According to r2SCAN+rVV10, the etch step (*Si)2(*SiH)SiH + H(g) → (*Si)(*SiH)SiH2 + *Si• (H• breaking the Si-Si back bond) on mono-H-terminated Si(100)-(2×1) (one H bonded to each dimer atom) (simulation cell with a 1.18 nm² cross-section parallel to the surface) has a ZPE correction to the reaction energy (separated reactants → product) of 0.19 eV.